Computed values

PBEsol on r²SCAN geometries gives Os vacancy diffusion in cubic OsAl (Pm-3m) (self-diffusion, chemical potentials bounded by the elemental phases or spontaneous vacancy formation, competing compounds not considered) (remark: the same calculation in r2SCAN missed its lab check; an upper bound; diffusion in real samples may be far faster) an activation energy of diffusion with equilibrium vacancies (Os-rich) of 4.37 eV and an activation energy of diffusion with equilibrium vacancies (Al-rich) of 3.66 eV.
RPBE on r²SCAN geometries predicts that Os diffusing by the vacancy mechanism in trigonal W2C (P-31m) (at a W lattice site with a paired W vacancy, rich limits bounded by the pure elements or by spontaneously forming vacancies, no competing compounds included) (remark: the same calculation in r2SCAN missed its lab check; diffusion in real samples may be far faster) has an activation energy of diffusion with equilibrium vacancies (W-rich) of 3.86 eV and an activation energy of diffusion with equilibrium vacancies (C-rich) of 3.81 eV.
RPBE on r²SCAN geometries gives Ag migration by the vacancy mechanism in IrSi (Pnma) (on Ir's site, paired with a vacancy of Ir, axes b < a < c, rich limits set by the pure elements or spontaneous vacancies, ignoring other compounds) (remark: the same calculation in r2SCAN missed its lab check; an upper bound; diffusion in real samples may be far faster) an activation energy of diffusion with equilibrium vacancies (Ir-rich) of 4.52 eV and an activation energy of diffusion with equilibrium vacancies (Si-rich) of 3.19 eV.
RPBE on r²SCAN geometries gives Hf diffusing by the vacancy mechanism in cubic CoSi2 (Fm-3m) (from Hf_Co plus V_Co, ground-state pair has Hf moved to the Si sublattice, rich-limit chemical potentials from the elements or vanishing vacancy formation energy, competing compounds neglected) (remark: the same calculation in r2SCAN missed its lab check; a structure wasn't relaxed in its final electronic state; an upper bound; diffusion in real samples may be far faster) an activation energy of diffusion with equilibrium vacancies (Co-rich) of 3.58 eV and an activation energy of diffusion with equilibrium vacancies (Si-rich) of 2.34 eV.
optB86b-vdW on r²SCAN geometries predicts that Na diffusing by the vacancy mechanism in cubic Mo3Al (Pm-3n) (at a Mo lattice site with a paired Mo vacancy, rich limits bounded by the pure elements or by spontaneously forming vacancies, no competing compounds included) (remark: the same calculation in r2SCAN missed its lab check; an upper bound; diffusion in real samples may be far faster) has an activation energy of diffusion with equilibrium vacancies (Mo-rich) of 5.60 eV and an activation energy of diffusion with equilibrium vacancies (Al-rich) of 5.30 eV.